Computed values

Task: estimate the GGA-PBE result for intermetallic TiTa2Co3 [P-3].
Answer: a-axis length 7.187 Å and length of lattice vector c 5.591 Å

Task: estimate the r²SCAN result for titanium tantalum palladium germanide (Ti2TaPd3Ge3) [Amm2] (+3% (100) biaxial strain).
Answer: a-axis length 3.626 Å, b-axis length 11.68 Å, length of lattice vector c 6.789 Å, ρ_calc 9.400 g cm⁻³, mean nearest-neighbour distance 2.582 Å and minimum distance from Pd to its nearest neighbors 2.493 Å

Task: estimate the GGA-PBE result for tetragonal Ruddlesden-Popper Sr3Hf2O7 [I4/mmm].
Answer: a-axis length 4.130 Å, length of lattice vector c 21.03 Å, ρ_calc 6.775 g cm⁻³, mean nearest-neighbour distance 2.200 Å, minimum distance from Hf to its nearest neighbors 2.065 Å and longest Hf bond length in the first coordination shell 2.093 Å

Task: estimate the r²SCAN result for Si3C2Ge [P63mc].
Answer: a-axis length 3.235 Å, length of lattice vector c 17.31 Å, ρ_calc 3.831 g cm⁻³ and mean nearest-neighbour distance 1.975 Å

Q: What does GGA-PBE give for CN2Nb2Ta [Imm2] (+1% (010) biaxial strain)?
A: The a-axis length is 3.160 Å, the b-axis length is 4.387 Å, the length of lattice vector c is 9.714 Å, the ρ_calc is 10.03 g cm⁻³, the mean nearest-neighbour distance is 2.178 Å and the minimum distance from N to its nearest neighbors is 2.200 Å.

Task: estimate the GGA-PBE result for Ir11Ni [P-6m2] (+1.2% uniaxial strain along [1-100]).
Answer: a-axis length 2.759 Å, length of lattice vector c 26.38 Å, ρ_calc 20.90 g cm⁻³, mean nearest-neighbour distance 2.693 Å, minimum distance from Ir to its nearest neighbors 2.594 Å and longest Ir bond length in the first coordination shell 2.759 Å

Task: estimate the GGA-PBE result for tantalum niobium nitride (TaNb5N6) [R32] (under an applied pressure of 3 GPa).
Answer: a-axis length 5.107 Å, length of lattice vector c 17.26 Å, ρ_calc 9.320 g cm⁻³ and mean nearest-neighbour distance 2.223 Å

Q: What does GGA-PBEsol give for CaCu5-type LaNi5 (under an applied pressure of 4 GPa)?
A: The a-axis length is 4.879 Å, the length of lattice vector c is 3.894 Å, the ρ_calc is 8.943 g cm⁻³, the mean nearest-neighbour distance is 2.472 Å, the minimum distance from La to its nearest neighbors is 2.817 Å and the longest La bond length in the first coordination shell is 3.121 Å.
Experiment gives LaNi5 (P6/mmm) at ambient pressure a = 5.015, c = 3.97 Å and a density of 8.3 g/cm³.